Computed values

HfO4Zr (100) (Pmmn), 3.6 Å film by GGA-PBEsol → surface energy σ 0.97 J m-2
Cu2Rh (001) (I4/mmm), 16.4 Å film by PET-MAD-S 1.6 (machine-learned potential) → surface energy σ 1.82 J m-2
Ba2LaNbO6 (010) (C2/m), 12.3 Å film by GGA-PBE → surface energy σ 0.91 J m-2
B31 NiSi (100), 10.4 Å film by SevenNet-l3i5 (machine-learned potential) → surface energy σ 1.91 J m-2
LuNi2B2C (I4/mmm), (100) surface, 3.4 Å film by GGA-PBE (remark: doubtful: it includes the strain energy of another functional's geometry) → surface energy σ 2.19 J m-2
CoScTe (110) (F-43m), 6.4 Å film by PET-OMat-S (machine-learned potential) → surface energy σ 1.08 J m-2
CoCuSi2 (010) (Pmc21), 11.3 Å film by WC (remark: doubtful: it includes the strain energy of another functional's geometry) → surface energy σ 2.03 J m-2
FeCo2Si6 (P-3m1), (10-10) surface, 6.5 Å film by GGA-PBE (remark: doubtful: it includes the strain energy of another functional's geometry) → surface energy σ 1.83 J m-2
Sb4SeTe5 (C2/m), (010) surface, 6.3 Å film by PET-OMAD-S (machine-learned potential) → surface energy σ 0.45 J m-2
TaW (100) (Cmmm), 9.7 Å film by MACE-MPA-0 (machine-learned potential) → surface energy σ 3.26 J m-2
Ti3O5 (Cmcm), (001) surface, 9.7 Å film by r²SCAN (remark: doubtful: it includes the strain energy of another functional's geometry) → surface energy σ 1.19 J m-2
PtSi2Zr (010) (Pmc21), 13.9 Å film by r²SCAN (remark: doubtful: it includes the strain energy of another functional's geometry) → surface energy σ 2.45 J m-2